| Crystal | Space group | System | Functional | Remark | Result |
|---|---|---|---|---|---|
| formation of [Si(C6H4O2)2(OH)]⁻ from aqueous [Si(C6H5O2)2(OH)2] with release of H2O and H⁺ | - | ligand, in any protonation state: catecholate | ωB97M-V/SMD//B3LYP-D4 with no outer waters and a literature proton hydration energy | this method missed its lab check; the method's mean absolute error on like measurements is 4.1 log units | acid ionization constant (pK_a) at 25 °C -3.6; standard Gibbs free energy of reaction at 25 °C -20.4 kJ mol⁻¹ |
| reaction MoCp(CO)2(NO)* → MoCp(CO)2* + NO* on Mo(110) precovered with 11.4 H per nm² | - | surface cell area 1.75 nm² | harmonic transition-state theory on rev-vdW-DF2 | this method missed its lab check on clean surfaces' barriers; an adsorbed state may be short-lived; only an estimate, as no saddle converged; may be too fast, as any rise to the separated fragments isn't counted | 200 °C forward rate constant, log10(k/s⁻¹) 6.3; 300 °C forward rate constant, log10(k/s⁻¹) 7.5; 400 °C forward rate constant, log10(k/s⁻¹) 8.3 |
| beta-gallia | #12 | point defect F_O, O site (3 × Ga, 1.84–1.94 Å), q = +1 | DFT (r2SCAN) | - | O Bader charge (one atom, 3.1 Å from the defect center) -1.30 e |
| single gas-phase pair of neutral Zr and Mo atoms | - | lowest potential curve found, separated-atom asymptote set to zero | scalar-relativistic MP2 | not checked against measurements | E_int at R = 0.5 Å 2468.0 eV; E_int at R = 0.6 Å 1372.5 eV; E_int at R = 0.7 Å 822.5 eV; E_int at R = 0.8 Å 503.6 eV; E_int at R = 0.9 Å 304.7 eV; E_int at R = 1 Å 182.5 eV |
| the reaction Ir(EtCp)(cod)* → Ir(cyclo[C(CHCH3)CHCHCHCH])(cod)* + H* on Ir(111) precovered with 5.6 NH per nm² | - | 1.61 nm² cell, cod: 1,5-cyclooctadiene | rev-vdW-DF2 | the layer has a lower arrangement that the search missed; the layer rearranges into a lower form than its reference; the search may have missed a lower arrangement of the layer | carbon-hydrogen distance in the activated complex (bond being broken) 2.17 angstrom; magnitude of the imaginary vibrational wavenumber at the saddle point, slab kept rigid 72 1/cm; net Bader charge of the adsorbate at the transition state -0.06 e; ΔZPE‡ (forward) -0.20 eV |
| H-free amorphous silicon oxycarbide with 9 at.% C (Si42C10O64 model) | - | reaction Si-O + HCl → Si-Cl + H-O of one molecule with one Si-O bond, one site picked for a low-lying TS, d(Si–O) = 1.65 Å, ∠Si–O–Si = 92°, attacked Si bound to 3 O + 1 C, leaving O to 2 Si | transition-state theory on r2SCAN+rVV10 | not checked against measurements; the glass is a bond-switching model; the highest of 2 saddles; no tunnelling or back reaction | pre-exponential factor including the ZPE term at 25 °C (log10 of the value in s⁻¹) 13.4; lg k at 400 °C (rate constant k in s⁻¹, reactant molecule already beside the bond) 7.9; log10 of the reaction rate per bond in s⁻¹ at 400 °C, in equilibrium with the gas at 1 bar 5.0; pre-exponential factor including the ZPE term at 400 °C (log10 of the value in s⁻¹) 12.9; lg k at 900 °C (rate constant k in s⁻¹, reactant molecule already beside the bond) 9.9; log10 of the reaction rate per bond in s⁻¹ at 900 °C, in equilibrium with the gas at 1 bar 5.5 |
| a-Si2N2O with mixed termination (1.7 NH2 + 3.4 OH + 3.4 NH per nm²) | - | butanethiol adsorbed, 1.18 nm² supercell | r2SCAN+rVV10 | one patch of a glass that a learned potential made; the slab has a lower form | minimum interatomic distance between H of the adsorbed molecule and N of the substrate surface 2.04 angstrom; minimum interatomic distance between S of the adsorbed molecule and H of the substrate surface 2.65 angstrom; net charge of the adsorbed molecule by Bader charge analysis -0.01 e |
| non-polar orthorhombic (Pbcn) Hf0.5Zr0.5O2 with Sc on 6.25% of the cation sites and F on 3.12% of the anion sites | - | stress-free, one quasi-random Hf15Zr15Sc2O62F2 cell | r2SCAN+rVV10 | - | mean Bader charge on Sc atoms 2.15 e; mean Bader charge on Hf atoms 2.74 e; mean Bader charge on Zr atoms 2.70 e; mean Bader charge on O atoms -1.36 e; mean Bader charge on F atoms -0.82 e |
| layered hexagonal (held flat) GaN | - | clamped to the wurtzite phase's (0001) plane at +3% biaxial strain | r2SCAN+rVV10 | not checked against measurements | energy relative to the wurtzite film 440.9 meV per formula unit |
| alpha-arsenic(III) selenide | - | point defect Ru_i | DD-RSH-CAM | a lower state may be missing; less sure for a partly filled d or f shell; this method missed its lab check | (2+/+) double donor level above the valence band 0.98 eV; (2+/+) double donor level below the conduction band 1.21 eV; (+/0) donor level above the valence band 1.28 eV; (+/0) donor level below the conduction band 0.90 eV; (0/2−) transition level above the valence band 1.55 eV; (0/2−) transition level below the conduction band 0.64 eV |
| amorphous indium gallium zinc oxide with an atomic ratio of In:Ga:Zn = 1:2:1 | - | H atom (no metal; nearest O at 2.10 and 2.52 Å) with the most spin in its sphere at interstitial H (charge 0; as unbonded H; nearest metals Zn at 2.3 Å, Ga at 2.5 Å, Zn at 2.7 Å, Ga at 2.7 Å and In at 2.7 Å) | DFT (r2SCAN) | a learned potential made the glass; this form is never the stable one in HSE06 | s-channel spin population in the atom's projector augmented-wave sphere 0.328 electrons |
| low-density amorphous structure of InGaZnO4 at 5.24 grams per cubic centimetre | - | O atom (bonded to 1 Ga and 2 Zn; to 1 In, 1 Ga and 2 Zn without the defect; 3.09 Å from the defect) at interstitial H (charge -1; as a hydroxyl; nearest metals Zn at 2.4 Å, Zn at 2.5 Å, Zn at 2.6 Å, In at 3.1 Å and Ga at 3.3 Å) | DFT (r2SCAN) | not checked against measurements; a learned potential made the glass; metals trap two of the electrons, and in HSE06 such forms are almost never as stable as charge +1; includes a lasting rearrangement of the glass; without the cell's charged background, about 0.2 eV higher per unit of positive charge; with the core hole its sign may differ | initial-state chemical shift of the O 1s binding energy from its mean in the defect-free film -0.56 eV; initial-state O 1s core-level binding energy shift relative to the same atom in the defect-free structure -0.70 eV |